Simulation summary

HSE06-D3//r2SCAN+rVV10 predicts that HfCp(NMe2)3 adsorbed on amorphous SiO2 with 4.1 Si-CH3 per nm² (coverage 0.69 × 10¹⁴ cm⁻², molecular state) (remark: not checked against measurements; one small patch, and a learned potential made the glass) has an E_ads (negative for stable adsorption) of -0.89 eV.
HSE06-D3//r2SCAN+rVV10 predicts that RuO₄ on chlorinated m-HfO₂(1̄11) with 2.3 on-top and 6.9 bridge-bonded Cl per nm² (coverage 0.76 × 10¹⁴ cm⁻², molecular state) (remark: not checked against measurements) has an E_ads (negative for stable adsorption) of -0.47 eV.
rev-vdW-DF2 predicts that the band of the bend of NH bonded to three Al (10 modes per cell) on AlN(101̄0) with 1 ML OH atop surface Al and 1 ML H atop surface N (one per site) (supercell cross-section 0.9 nm²) has an intensity-weighted mean harmonic frequency of 926 1/cm.
transition-state theory on optB88-vdW//r2SCAN+rVV10 predicts that the reaction MeSO3H → O3SMe* + H* (by O-H scission; MeSO3H = methanesulfonic acid) on bare Cu(111) (0.88 nm² cell, gas at 10 Pa) (remark: r2SCAN+rVV10 missed its lab check on sticking probabilities) has an Arrhenius activation energy of the reaction from the adsorbed state at 250 °C of 0.33 eV, a log10 of the surface reaction rate constant relative to the adsorbed state, k in s⁻¹, T = 250 °C of 9.5, a base-10 logarithm of the reverse rate coefficient in s⁻¹ at 250 °C of 3.8 and a log10 of the probability of reaction per gas-surface collision at 250 °C of -2.1.
ωB97M-V//ωB97X-D3(BJ) predicts that gaseous TiCl2I (name: dichloroiodotitanium) (remark: not checked against measurements; probably a little low, as the bonds to iodine come out too short) has a vertical electron affinity of 1.98 eV and a negative-ion vertical detachment energy of 2.79 eV.
HSE06 ΔSCF on r2SCAN geometries predicts that an O atom (neighbours Ga at 1.88 Å (which has 4 O), Ga at 1.91 Å (4 O), Zn at 2.06 Å (4 O), Zn at 2.40 Å (4 O); 2.29 Å from the defect) at an O vacancy (charge 0; the missing O was bonded to 1 In, 1 Ga and 1 Zn; nearest metals Zn at 2.2 Å, In at 2.2 Å, Ga at 2.6 Å, Zn at 3.2 Å and Zn at 3.3 Å) in a-InGaZnO₄ at a low density of 5.53 g/cm³ (remark: not checked against measurements; a learned potential made the glass; it may ionize in a larger cell) has a core-electron binding energy shift ΔCEBE of O 1s from the O mean in the defect-free film of 1.27 eV.
r²SCAN predicts that an O atom (bonded to 2 Ga; 3.15 Å from the defect) at an O vacancy (charge 0; the missing O was bonded to 4 Ga; nearest metals Ga at 1.5 Å, Ga at 1.8 Å, Ga at 2.3 Å, Ga at 2.3 Å and Ga at 3.4 Å) in amorphous Ga2O3 (remark: such values missed their lab check; a learned potential made the glass) has a ¹⁷O quadrupole coupling C_Q (eQV_zz/h) of -6.11 MHz and an electric field gradient asymmetry parameter of 0.45.
HSE06 on r2SCAN geometries predicts that an O atom (bonded to 3 In and 1 Zn; 3.35 Å from the defect) at an O vacancy holding two H (charge +2; as one H on metal and a hydroxyl; the missing O was bonded to 3 In; nearest metals In at 2.1 Å, In at 2.5 Å, Zn at 2.8 Å, In at 2.9 Å and Zn at 3.4 Å) in In-Ga-Zn oxide (amorphous, 4:2:3 metal atomic ratio) (remark: such values missed their lab check; a learned potential made the glass) has a ¹⁷O quadrupole coupling C_Q (eQV_zz/h) of 3.29 MHz.
ωB97X-D3(BJ) gives the gas-phase reaction HfCp2Cl2 + cyclo[NHSiH2NHSiH2] → Hf(cyclo[NSiH2NHSiH2])CpCl2 + CpH (second reactant: a molecular model of a silazane ring of two Si; surface modeled: silicon nitride) an internuclear separation of the reacting Hf–C bond in the first reactant of 2.48 angstrom, a first-reactant Mayer bond order for the Hf–C bond that undergoes reaction of 1.80 and a Hirshfeld charge q_Hf in reactant 1 of 0.51 e.
optB88-vdW on rev-vdW-DF2 geometries gives an ordered monolayer of the phosphonic acid C11H25O3P (R-PO(OH)2 → RPO3H* + ½ H2, R = undecyl) on clean TiN(100) surface (1-molecule cell, 3.74 molecules/nm²) (remark: this kind of calculation missed its lab check; such changes were mostly too negative; noisy by about 0.05 eV) a change in work function after coating (Δφ) of 0.56 eV.
harmonic transition-state theory on optB88-vdW//rev-vdW-DF2 gives AlH₂(N(CH₃)₃)* → AlH₂* + N(CH₃)₃* on the Ru(0001) surface (remark: the same calculation in rev-vdW-DF2 missed its lab check on barriers) a 200 °C forward rate constant, log10(k/s⁻¹) of 1.1, a 300 °C forward rate constant, log10(k/s⁻¹) of 3.3, a 400 °C forward rate constant, log10(k/s⁻¹) of 4.9 and a log10 of the reverse rate constant in s⁻¹ at 300 °C, per site at unit coverages of 7.2.
rev-vdW-DF2 gives NH₃* → NH₂* + H* on Ir(111) at a MeCp precoverage of 1.2 nm⁻² (cell cross-section 1.61 nm^2) (remark: not checked against measurements) a reaction energy at infinite separation of the adsorbed species of 0.34 eV.